DFT results

## V3N2 (R-3c, No. 167)
r²SCAN results
density of states within about 0.2 eV of the Fermi level: 0.690 states/eV per atom

## CaNi2P2 (Fmmm, No. 69), in the SmNi2P2 lattice
PBEsol+DMFT results
largest lasting moment of a d shell in the paramagnet: 0.056 μB
largest instantaneous moment of a d shell: 0.963 μB
mass enhancement of the quasiparticles: 1.222

## ordered Cd0.8Zn0.2Te (I-4m2, No. 119)
LDA results
mean electron effective mass: 0.06 m_e

## RuMnTe4 (P2/m, No. 10)
r2SCAN+SOC results
net magnetic moment: 0.51 μB/atom

## Ti2GaC (R-3m)
HSE06 results
formation energy: -0.87 eV/atom

## CaAuSb (P6_3mc, No. 186)
GGA-PBEsol results
remark: without LO-TO splitting
highest zone-center phonon frequency: 218 cm-1

## Ti6ZnSi (P-6m2)
GGA-PBEsol results
lowest optical phonon at the zone centre (negative if imaginary): 136.5 cm⁻¹

## Sr3CaBr8 (I4/mmm), +3% uniaxial strain along [001], other dimensions held
HSE06 results
remark: without LO-TO splitting
highest zone-center phonon frequency: 148 cm-1

## RuAu (P4/nmm)
GGA-PBEsol results
remark: without LO-TO splitting
highest zone-center phonon frequency: 263 cm-1

## Hg3Mg2Zn2Se7 (P1)
r²SCAN results
hole mass (harmonic mean over directions): 0.262 m_e
highest zone-centre vibration of the computed cell: 287.2 cm⁻¹
energy of mixing from Hg3Zn4Se7 and Hg3Mg4Se7 in the R3 structure: 2.610 meV/atom

## Pb6SiO8 (F-43m, No. 216)
r²SCAN results
onset of strong absorption (10 per μm): 3.429 eV
reflectance at 589 nm: 16.43 %
refractive index at 589 nm: 2.363
extinction coefficient at 589 nm: 0.000
refractive index at 193 nm: 1.596
extinction coefficient at 193 nm: 1.485

## YAsSe4 (P-1, No. 2), pressure: 0.5 GPa
HSE06+D3(BJ) results
computed band gap: 1.17 eV